Calculated properties

With HSE12s, we obtain for delafossite PdCoO₂ (+1.5% uniaxial strain along [0001]) a volume of 10.1 Å³/atom.
With HSE06+D3, we obtain for YSeCl in Pmmn a volume of 29.2 Å³/atom.
With r²SCAN, we obtain for tetragonal Hf₂Zr₂O in P4/mmm a volume of 18.5 Å³/atom.
With vdW-DF2, we obtain for trigonal In₂Ga₂PAs₃ in P3m1 a volume of 28.7 Å³/atom.
Calculations on rhombohedral SrZrN₂ in R3̄m (+3.6% biaxial strain in the (0001) plane) with r²SCAN yield a volume of 15.5 Å³/atom.
Calculations on tetragonal Pt₅ZnSe in P4/mmm with r²SCAN yield a volume of 16.0 Å³/atom.
Calculations on rhombohedral In₂Al₂NSb₃ in R3m with HSE yield a volume of 26.9 Å³/atom.
Calculations on orthorhombic In₅N₂P₂As in Imm2 with GGA-PBEsol yield a volume of 21.3 Å³/atom.